Simulation summary

rVV10 run on C₁₃H₆F₄O₄Se (space group P2₁2₁2₁) (remark: doubtful) finished: mean electron effective mass = 5.27 m_e
LDA run on HfSn₄Se₁₀ (space group P3̄m1), -0.5% (0001) biaxial strain finished: mean electron effective mass = 0.41 m_e
TASK run on C₁₂H₁₂S₄ (space group P2₁/c), at 2 GPa (remark: doubtful) finished: mean electron effective mass = 6.29 m_e
r²SCAN run on In₄Al₂P₅As (space group P3m1), -1.6% (0001) biaxial strain (remark: doubtful) finished: mean electron effective mass = 0.12 m_e
r²SCAN run on ordered Cd₀.₂Zn₀.₈S₀.₄Se₀.₆ (space group R3m), +2.4% (0001) biaxial strain finished: mean electron effective mass = 0.14 m_e
MS1 run on β-O (space group R-3m) (remark: doubtful) finished: mean electron effective mass = 3.51 m_e
r²SCAN run on Ca₄BiSe₂Cl (space group I4/mmm) (remark: doubtful) finished: mean electron effective mass = 0.43 m_e
PBEsol run on AlBiO₃ (space group C2/m) (remark: doubtful: two programs disagree under PBEsol) finished: mean electron effective mass = 0.75 m_e
LDA run on C2Cl4N3P (space group Cmcm), at 1 GPa (remark: doubtful) finished: mean electron effective mass = 2.54 m_e
AK13 run on B-ditantalum pentoxide (space group C2/c), -1.5% [100] uniaxial strain (remark: doubtful) finished: mean electron effective mass = 1.57 m_e
PBEsol run on Li₂HgSiSe₄ (space group I4̄2m) finished: mean electron effective mass = 0.16 m_e
r²SCAN+D3(BJ) run on Zn₂In₂S₂Se₃ (space group P3̄m1) finished: mean electron effective mass = 0.13 m_e
MS-PBEl run on CSe (space group Pnma), at 1 GPa finished: mean electron effective mass = 1.08 m_e
PBEsol run on K3AsP2 (space group C2/c), -0.8% uniaxial strain along [100] (remark: doubtful) finished: mean electron effective mass = 1.54 m_e
r²SCAN run on LaNa2BiS4 (space group P2/m) (remark: doubtful) finished: mean electron effective mass = 0.41 m_e
PBEsol run on BeZn4Se5 (space group I-4), on the lattice of BeCd4Se5 finished: mean electron effective mass = 0.09 m_e
TM run on CsHg₂TlTe₄ (space group I222) finished: mean electron effective mass = 0.29 m_e
PBEsol run on ilmenite-type zinc metasilicate, +3.6% [0001] uniaxial strain finished: mean electron effective mass = 0.33 m_e
r²SCAN run on YGeTaO₆ (space group P3̄1c) finished: mean electron effective mass = 1.04 m_e
LAK run on perovskite magnesium metagermanate finished: mean electron effective mass = 0.40 m_e
HSE06 run on B3 beryllium telluride, +1.2% [110] uniaxial strain finished: mean electron effective mass = 0.35 m_e
HSEsol run on SrCaMgH₆ (space group P3m1) (remark: doubtful) finished: mean electron effective mass = 0.42 m_e
r²SCAN run on Cd₂HgSe₂Te (space group Cm) finished: mean electron effective mass = 0.04 m_e
PBEsol+U+D3(BJ) run on Cs₂Li₄UO₆ (space group P3̄m1) (remark: doubtful) finished: mean electron effective mass = 4.66 m_e